DFT results

Co4 Ni3 Pt1 (Pmm2, No. 25) by DFT-PBEsol => volume 11 Å³ per atom
Mg5 Ta3 Zr1 (C2/c, No. 15) by DFT-r2SCAN => density 6.788 g/cm^3, mean NN distance 2.842 Å, cell length a 10.78 Å, unit-cell edge length b 10.20 Å, unit-cell edge length c 7.119 Å, β angle of the conventional unit cell 109.2 deg
Cd1 Pb1 Se3 Sn1 (P21/m, No. 11) by DFT-r2SCAN => computed direct band gap 1.050 eV
Bi4 Si3 (P-43m, No. 215) by DFT-r2SCAN => ΔEf 0.3 eV atom⁻¹
S3 Se5 Ti3 Zr1 (Cm, No. 8), at 4 GPa by r²SCAN+D3(BJ) (remark: doubtful: the average over energy may be far from the value at the Fermi level itself, and can even change the other way) => density of states within about 0.4 eV of the Fermi energy 0.242 states/eV per atom
In3AlSb4 (R-3m) by DFT (LDA) (remark: doubtful: it includes the strain energy of another functional's geometry) => ΔEf 0.0 eV atom⁻¹
Ni1 Pd1 Zn10 (Imm2, No. 44), +1.5% uniaxial strain along [010] by DFT (LDA) => density of states within about 0.4 eV of the Fermi energy 0.283 states/eV per atom
Al5 Cu3 Ir1 Ni1 (P4mm, No. 99) by BEEF-vdW => density of states within about 0.2 eV of the Fermi energy 0.323 states/eV per atom